## trigonal LiMg₂ (P-3m1)
WC results
near-Fermi-level density of states (DOS, window half-width ≈ 0.2 eV): 0.436 states/eV per atom

## tetragonal K₂SnCl₆ (P4/mnc), uniaxially strained by +3% along [001]
DFT-LDA results
theoretical lowest direct bandgap: 2.530 eV

## monoclinic HfNbTi₂O₈ (Pm)
revTPSS results
theoretical bandgap energy: 0.00 eV

## CuAu-ordered Ga₂SbAs (P-4m2), (100)-plane biaxial strain: +1.6%, cell clamped out of plane
PET-OMat-S (machine-learned potential) results
wavenumber of the lowest-lying optical phonon at the Brillouin zone centre (negative if imaginary): 66.47 1/cm